Computed values

- monolayer H-MoTe2 on a polar monolayer of α-In2Se3, 2×2 on √3×√3 cells, rotated by 30°, the polar layer strained to fit: r2SCAN+rVV10 (remark: not checked against measurements) biaxial strain of the α-In2Se3 layer 1.38 %, biaxial strain of the H-MoTe2 layer 0 %
- monolayer Bi2Se3 supported on a monolayer of polar α-phase In2Se3, 1×1 on 1×1 cells, the polar layer strained to fit: r2SCAN+rVV10 (remark: not checked against measurements) biaxial strain of the α-In2Se3 layer 2.47 %, biaxial strain of the Bi2Se3 layer 0.00 %
- monolayer GaS supported on a monolayer of polar α-phase In2Se3, 2×2 on √3×√3 cells, rotated by 30°, the polar layer strained to fit: r2SCAN+rVV10 (remark: not checked against measurements) biaxial strain of the α-In2Se3 layer 2.53 %, magnitude of the electrostatic potential step across a lone α-In2Se3 layer on this lattice 1.314 V, biaxial strain of the GaS layer 0.00 %